Computed values

amorphous In-Ga-Zn-O (In:Ga:Zn = 4:2:3), O atom (bonded to 1 Ga and 3 Zn at 1.94 to 2.11 Å), defect-free, quenched sample 4; r2SCAN (remark: such values missed their lab check; a learned potential made the glass); ¹⁷O quadrupole coupling constant (C_Q) 3.06 MHz; electric field gradient asymmetry parameter 0.61
amorphous In-Ga-Zn oxide (In:Ga:Zn = 2:1:2), O atom (bonded to 2 In, 1 Ga and 1 Zn; 3.92 Å from the defect) at interstitial H (charge -1; as a hydroxyl; nearest metals Zn at 2.3 Å, In at 2.5 Å, Zn at 2.5 Å, In at 2.6 Å and Ga at 2.7 Å); r2SCAN (remark: such values missed their lab check; a learned potential made the glass; it may ionize in a larger cell; metals trap two of the electrons, and in HSE06 such forms are almost never as stable as charge +1; includes a lasting rearrangement of the glass); ¹⁷O quadrupole coupling constant (C_Q) -1.54 MHz; electric field gradient asymmetry parameter 0.82
amorphous In-Ga-Zn oxide (In:Ga:Zn = 3:1:2), O atom (bonded to 4 In; 2.68 Å from the defect) at an O vacancy (charge 0; the missing O was bonded to 4 In; nearest metals In at 1.7 Å, In at 2.1 Å, In at 2.2 Å, In at 2.4 Å and Ga at 3.4 Å); LAK on r2SCAN geometries (remark: such values missed their lab check; a learned potential made the glass; includes a lasting rearrangement of the glass); ¹⁷O quadrupole coupling constant (C_Q) -3.07 MHz
amorphous InGaZnO4, O atom (bonded to 4 Zn; 2.78 Å from the defect) at an O vacancy holding one H (charge -1; as H on metal; the missing O was bonded to 1 In, 1 Ga and 1 Zn; nearest metals Ga at 1.4 Å, In at 1.7 Å, Zn at 2.2 Å, Zn at 3.3 Å and In at 3.5 Å); LAK on r2SCAN geometries (remark: such values missed their lab check; a learned potential made the glass; metals trap two of the electrons, and in HSE06 such forms are almost never as stable as charge +1); ¹⁷O quadrupole coupling constant (C_Q) 2.50 MHz
amorphous In-Ga-Zn oxide (In:Ga:Zn = 5:1:6), O atom (bonded to 2 In and 2 Zn; 2.40 Å from the defect) at an O vacancy holding two H (charge 0; as two H on metals; the missing O was bonded to 1 In, 1 Ga and 1 Zn; nearest metals Zn at 1.9 Å, Ga at 1.9 Å, In at 2.3 Å, Zn at 3.4 Å and Zn at 3.5 Å); HSE06 on r2SCAN geometries (remark: such values missed their lab check; a learned potential made the glass); ¹⁷O quadrupole coupling constant (C_Q) 4.13 MHz
non-crystalline In2O3, O atom (bonded to 4 In; 2.70 Å from the defect) at interstitial H (charge +1; as a hydroxyl; nearest metals In at 2.7 Å, In at 2.7 Å, In at 2.8 Å, In at 3.1 Å and In at 3.3 Å); LAK on r2SCAN geometries (remark: such values missed their lab check; a learned potential made the glass; includes a lasting rearrangement of the glass); ¹⁷O quadrupole coupling constant (C_Q) 1.95 MHz
amorphous In-Ga-Zn-O (In:Ga:Zn = 1:1:2), O atom (bonded to 2 In and 1 Ga at 1.90 to 2.09 Å), defect-free, quenched sample 4; HSE06 on r2SCAN geometries (remark: such values missed their lab check; a learned potential made the glass); ¹⁷O quadrupole coupling constant (C_Q) 5.44 MHz
amorphous In-Ga-Zn-O (In:Ga:Zn = 1:1:4), O atom (neighbours Zn at 1.97 Å (which has 3 O), Zn at 1.99 Å (4 O), In at 2.12 Å (6 O), Zn at 2.15 Å (4 O); H at 2.24 Å; 2.04 Å from the defect) at an O vacancy holding one H (charge -1; as H on metal; the missing O was bonded to 4 Zn; nearest metals Zn at 1.5 Å, Zn at 1.7 Å, In at 2.1 Å, Zn at 2.7 Å and Zn at 3.3 Å); r2SCAN (remark: such values missed their lab check; a learned potential made the glass; it may ionize in a larger cell; metals trap two of the electrons, and in HSE06 such forms are almost never as stable as charge +1); ¹⁷O quadrupole coupling constant (C_Q) 1.97 MHz; electric field gradient asymmetry parameter 0.57
amorphous In-Ga-Zn-O (In:Ga:Zn = 1:3:6), O atom (neighbours Ga at 1.93 Å (which has 4 O), Zn at 2.00 Å (4 O), Zn at 2.00 Å (4 O), In at 2.51 Å (5 O); 2.87 Å from the defect) at an O vacancy (charge +2; the missing O was bonded to 1 In and 2 Zn; nearest metals In at 2.3 Å, Zn at 2.6 Å, Zn at 2.9 Å, Zn at 2.9 Å and Zn at 3.1 Å); r2SCAN (remark: such values missed their lab check; a learned potential made the glass; the sign means little, as η is near 1); ¹⁷O quadrupole coupling constant (C_Q) -2.25 MHz; electric field gradient asymmetry parameter 0.97
amorphous In-Zn mixed oxide with a molar In-to-Zn ratio of 1:3, O atom (bonded to 1 In and 3 Zn; 2.91 Å from the defect) at an O vacancy holding one H (charge -1; as H on metal; the missing O was bonded to 3 In and 1 Zn; nearest metals In at 1.7 Å, Zn at 2.0 Å, Zn at 2.2 Å, Zn at 2.7 Å and Zn at 3.0 Å); r2SCAN (remark: such values missed their lab check; a learned potential made the glass; it may ionize in a larger cell; metals trap two of the electrons, and in HSE06 such forms are almost never as stable as charge +1; the sign means little, as η is near 1); ¹⁷O quadrupole coupling constant (C_Q) -2.39 MHz; electric field gradient asymmetry parameter 0.99
amorphous Ga-Zn mixed oxide with a molar Ga-to-Zn ratio of 1:1, O atom (bonded to 2 Ga and 1 Zn at 1.83 to 1.98 Å) (the higher in coupling of 2 such), defect-free, quenched sample 1; r2SCAN with semicore states (remark: such values missed their lab check; a learned potential made the glass); ¹⁷O quadrupole coupling constant (C_Q) 5.77 MHz
amorphous In-Ga-Zn oxide (In:Ga:Zn = 2:1:1), O atom (bonded to 2 Ga and 1 Zn at 1.88 to 1.95 Å), defect-free, quenched sample 7; r2SCAN (remark: such values missed their lab check; a learned potential made the glass; the sign means little, as η is near 1); ¹⁷O quadrupole coupling constant (C_Q) -3.13 MHz; electric field gradient asymmetry parameter 0.91